Simulation summary

When Cd4 S2 Se1 Te1 in P-4m2 is calculated with GGA-PBE (remark: doubtful: it includes the strain energy of another functional's geometry), the formation energy per atom is -0.5 eV per atom.
We ran BLYP on Ge1 S2 Si1 Zr2 in P-4m2 (remark: doubtful) and found that its Voigt–Reuss–Hill shear modulus is 70.75 GPa, its E_Hill is 173.7 GPa, its C11 is 205.3 GPa, its C12 is 56.09 GPa, its C13 is 64.75 GPa and its C33 is 176.9 GPa.